Computed values

According to r2SCAN+rVV10, N/Ir(100) with 13.6 N atoms nm⁻² adsorbed on the originally clean surface (1.18 nm² cell) (remark: a rebuilt layer, which a real surface needn't reach) has a mean net atomic charge (Bader) of added N with 3 Ir neighbors of -0.80 e and an average N–Ir bond length of added N bonded to 3 Ir of 1.950 Å.